Computed values

Task: estimate the r2SCAN+rVV10 result for BiGd (Fm-3m, No. 225).
Answer: CIE L* 70, a* coordinate in CIELAB color space 2, CIE b* 0.00 and metric chroma C*ab 3